Simulation summary

With DFT (r2SCAN), we obtain for monoclinic HfY2O5 (space group C2/c) an ε_inf of 3.93, a lattice contribution to the static dielectric constant of 14.3, a refr. index of 1.98, an optical anisotropy Δn of 0.076, a sub-gap reflectivity R of 0.108 and an optical polarizability of 13.3 Å³ per formula unit.

With r2SCAN+rVV10, we obtain for monoclinic In2Se5 (space group Cc) (evaluated at temperature T = 300 K) a median group velocity of heat-carrying phonons along the direction of highest thermal conductivity of 1.0 km/s and a median τph (heat carriers, highest-κ direction) of 7.8 ps.

With DFT (r2SCAN), we obtain for orthorhombic Al2Fe3Si4 (space group Cmcm) an energy below which phonons contribute half of the electrical resistivity at 77 K of 22 meV.

With HSE06 with spin–orbit coupling, we obtain for electron transport in monoclinic ordered PtTe0.5Se1.5 (space group C2/m) a Seebeck coefficient at 600 K and a carrier concentration of 1e+18 cm⁻³ of -142 uV/K, a Seebeck coefficient at 600 K and a carrier concentration of 1e+19 cm⁻³ of -283 uV/K, a Seebeck coefficient at 600 K and a carrier concentration of 1e+20 cm⁻³ of -212 uV/K and a Seebeck coefficient at 600 K and a carrier concentration of 1e+21 cm⁻³ of -84 uV/K.